Calculated properties

crystal & symmetry & system & experiment & theory & result \\
\hline
Y$_4$Si$_5$Ge$_3$ & C2 & - & - & r2SCAN meta-GGA & mean bond length between the Ge site and its 3 nearest neighbours 2.455 angstrom \\
ZnO (zinc oxide) & R3m & -1% (10$\bar{1}$0) biaxial strain & ZnO (phase not stated): band gap 3.4 eV (intrinsic, undoped) & r2SCAN meta-GGA & theoretical bandgap 1.16 eV \\
intermetallic Sc$_4$TiCd$_5$ & P4/mmm & -1% (110) biaxial strain & - & PET-OMat-S (machine-learned potential) & volume 21.3 Å³ per atom \\
Nb$_2$FeIr$_2$CoAl$_2$ & P$\bar{4}$m2 & - & - & PBEsol+DMFT & theoretical bandgap 0.00 eV \\
H$_4$NiO$_2$F$_2$ & C2/m & - & - & r2SCAN meta-GGA & largest local spin magnetic moment μ$_{spin}$ 1.751 μB \\
Mg4SnSiO8 & P3m1 & +2% uniaxial strain along [1-100], other dimensions held & - & r2SCAN meta-GGA & electron effective mass 0.45 m₀ \\
In$_2$GaAlP$_4$ (indium gallium aluminum phosphide) & R3m & +0.8% (0001) biaxial strain & - & r2SCAN meta-GGA & a-axis length 4.046 angstrom; c-axis length 39.37 angstrom; density ρ 4.019 g/cm^3; mean nearest-neighbour (NN) spacing 2.431 angstrom; shortest center-to-vertex distance in the Al coordination polyhedron 2.355 angstrom; longest Al bond length in the first coordination shell 2.441 angstrom \\
Na3SbTe4 & Cmmm & - & - & HSE06 hybrid DFT & density of states N(E) averaged over approximately E$_F$ ± 0.2 eV 0.192 states/eV per atom \\
intermetallic YCo$_3$Ni$_2$ & P6/mmm & UUD spin structure & - & PBEsol+SOC & density of states N(E) averaged over approximately E$_F$ ± 0.2 eV 1.744 states/eV per atom; largest local spin magnetic moment μ$_{spin}$ 0.311 μB; largest orbital moment magnitude on any atom 0.028 μB; energy referenced to the solution from a parallel initial spin alignment 86.82 meV per Co atom \\
SnCl$_2$O$_3$S$_2$ & P3$_1$21 & - & - & r²SCAN+D3(BJ) & hole conductivity effective mass (directional harmonic mean) 1.149 m₀ \\
intermetallic Ir$_8$Ag & I4/mmm & - & - & r2SCAN meta-GGA & density ρ 20.35 g/cm^3; mean nearest-neighbour (NN) spacing 2.622 angstrom; a-axis length 10.03 angstrom; c-axis length 2.671 angstrom; mean bond length between the Ir site and its 10 nearest neighbours 2.699 angstrom \\
Zr$_2$Mo$_2$CN$_3$ & Imm2 & - & - & HSE06 hybrid DFT & density of states N(E) averaged over approximately E$_F$ ± 0.2 eV 0.261 states/eV per atom \\